NO adsorbed on Cu(111) by rev-vdW-DF2 -> shortest N–Cu bond length between adsorbate and surface 1.99 Å, d(N–O) in the adsorbate 1.21 Å